Simulation summary

1. solid Ni(C9H21Si2)2 (C9H21Si2 has SMILES C[Si](C)(C)C=C[CH-][Si](C)(C)C), molecular crystal, space group P-1: rev-vdW-DF2 average Ni–C bond length 2.004 Å, shortest intermolecular H···H distance 2.21 Å, nearest C–H distance between neighboring molecules 2.86 Å, shortest intermolecular C···C distance 3.58 Å